First-principles data

compound, symmetry, theory, surface energy σ [J/m^2]
trigonal V₂Mn₅Co₂Al₃ (01-14), P-3m1, DFT (r2SCAN), 2.1